Calculated properties

Crystal; Symmetry; Method; VBM depth below vacuum [eV]
WZr3N6 (110); Cmc21; DFT-r2SCAN; 5.43
CdCu2SiSe2S2 (100); C2; DFT-r2SCAN; 5.03
ZnHgS2 (11-20); R3m; r2SCAN+rVV10; 5.90
fergusonite NbLaO4 (010); -; DFT-r2SCAN; 7.15